compound  space group  system  functional  remark  result
Mo  Im-3m  cleavage through a sheet of V on Mo sites in the (100) plane, 2.52 V per nm² or 1 per 4 primitive cells of the plane, neutral cell, cut between atomic planes 1.58 Å apart  DFT-r2SCAN  r2SCAN probably overstates the clean faces' magnetism  maximum local magnetic moment at a rigid opening of 0.45 Å 0.70 μ_B; maximum local magnetic moment at a rigid opening of 0.59 Å 1.08 μ_B; maximum local magnetic moment at a rigid opening of 0.65 Å 1.19 μ_B; maximum local magnetic moment at a rigid opening of 0.9 Å 1.50 μ_B; maximum local magnetic moment at a rigid opening of 1.4 Å 1.82 μ_B; maximum local magnetic moment at a rigid opening of 2.2 Å 1.96 μ_B
a shorted capacitor of tetragonal (P4mm) PbTiO3 (001) between Au(001) electrodes  -  17 cation planes thick, ending in PbO, fcc Au strained to fit the film, abrupt single-domain model, at the interface that the polarization points away from  r2SCAN+rVV10  not checked against measurements; the electrode is strained by up to 5.7%  number of contacts from film O to electrode Au, normalized by interface area 6.6 per nm²; length of the shortest contact between oxygen in the film and gold in the electrode 2.17 Å; average O(film)–Au(electrode) contact distance 2.17 Å; number of contacts from film Pb to electrode Au, normalized by interface area 6.6 per nm²; length of the shortest contact between lead in the film and gold in the electrode 2.85 Å; average Pb(film)–Au(electrode) contact distance 2.85 Å
RhAl  Pm-3m  under uniaxial tension along [100], all other stress components relaxed  RPBE  -  true stress at 15% tensile strain 14.9 GPa; true stress at 17.5% tensile strain 17.3 GPa; true stress at 20% tensile strain 19.3 GPa; true stress at 22.5% tensile strain 21.2 GPa; true stress at 25% tensile strain 22.9 GPa
otherwise H-terminated Si(110)  -  band of the Si-H stretch of SiH bonded to three Si (one mode per cell) beside the reacting site before the step SnH4(g) → SnH3* + H* (at two bonded surface atoms (bare Si and bare Si)), computational cell 1.3 nm² in area  DFT-PBEsol  -  ν̃_harm 2079 cm^-1
HfZrO4  Pc  gallium incorporated on the hafnium sublattice next to tungsten incorporated on the hafnium sublattice, polar orthorhombic phase, Hf and Zr in alternate (001) planes, charge -1, spin 1, about C1 symmetry, nucleus: Zr with 7 O at 2.02 to 2.31 Å, 3.41 Å from the atom with the most spin  DFT-HSE06  hardly checked against measurements for such a metal; the isotropic part is numerically unsure by about 3 MHz; the isotropic part lacks core polarization  ⁹¹Zr Fermi contact term A_iso -5.46 MHz
rutile SnO2  -  fluorine incorporated on the oxygen sublattice next to gallium incorporated on the tin sublattice, most favourable atomic arrangement for each defect charge  DFT-HSE06  the supercell may bias an open shell's anisotropy; not checked against measurements  lowest principal value of the elastic dipole tensor for q = +1, EF = E_VBM (positive = expansive) -13.6 eV; middle principal elastic dipole moment at charge +1, Fermi level at VBM (sign convention: positive expands the crystal) -3.7 eV; highest principal component of the elastic dipole tensor, P_max (charge state +1, Fermi level at the valence band maximum, positive for expansion of the host) 7.7 eV
splitting of chemisorbed CH3C(CH2)CH3 into adsorbed CH3C(CH2)CH2 and a hydrogen adatom on Al-terminated NiAl(100)  -  -  harmonic transition-state theory on RPBE//rev-vdW-DF2  -  lg(k_fwd/s⁻¹) at 200 °C 1.4; lg(k_fwd/s⁻¹) at 300 °C 3.3; lg(k_fwd/s⁻¹) at 400 °C 4.7; log10 of the reverse rate constant in s⁻¹ at 300 °C, per site at unit coverages 0.3; common logarithm of the reaction probability per molecule striking the surface from the gas at 300 °C -8.3
α-Al2O3  R-3c  lithium incorporated on the aluminum sublattice, charge -1, spin 1/2, about C1 symmetry, nucleus: O with 4 Al at 1.87 to 2.01 Å, 2.49 Å from the atom with the most spin  r2SCAN on HSE06 geometries  -  ¹⁷O quadrupole coupling constant -0.97 MHz; N↑ − N↓ in the atom's Voronoi cell 0.130 electrons
subsurface N interstitial in W(110)  -  N coverage 10.5 atoms/nm² (6 per cell), most weakly bound atom at its most stable site 2.15–4.3 Å below the surface, the rest staying adsorbed  rev-vdW-DF2  -  Δr_max of the host atoms (due to all N in the cell) 0.53 Å; host-lattice strain energy per cell due to all N atoms 2.87 eV
β-SiC  -  copper incorporated on the silicon sublattice, 3C polytype, charge 0, spin 3/2, about Td symmetry, nucleus: Si with 4 C at 1.88 to 1.89 Å, 5.34 Å from the atom with the most spin, mean of 12 alike  DFT-HSE06  the isotropic part lacks core polarization  ²⁹Si a_iso 0.54 MHz; ²⁹Si dipolar hyperfine coupling T (A∥ = a_iso + 2T) -0.06 MHz
freestanding ZrO2 membrane with (111) faces and 6 cation layers, derived from the polar oIII polymorph (Pca2_1)  -  polar axis c, 1 OH⁻ on the positive face and 1 H⁺ on the negative face, with 2 La for Zr and 1 O vacancy per 46 Å² cell, dopants in the outermost cation layer at the negative face  r2SCAN on r2SCAN+rVV10 geometries  not checked against measurements; includes a lasting rearrangement of the host; sensitive to the arrangement of H  vacuum-level offset of the doped film minus that of the undoped film (positively polarized surface relative to negatively polarized surface) 0.59 eV
P/IrSi(011) (Si-terminated surface)  -  axes b < a < c, 1.3 P atoms/nm², most stable site  rev-vdW-DF2  this method missed its lab check on pure metals  adsorption energy of P relative to gas-phase PH3 − 3/2 H2 (negative = exothermic) -0.99 eV